Formula, Symmetry, Theory, Remark, Result
Ba4SbAsBr2, I-4m2, PET-OMat-S (machine-learned potential), -, heat of formation -1.60 eV atom⁻¹
RbSbV2O6, I-42m, GGA-PBEsol, doubtful, average volume per atom 11.1 Å^3/atom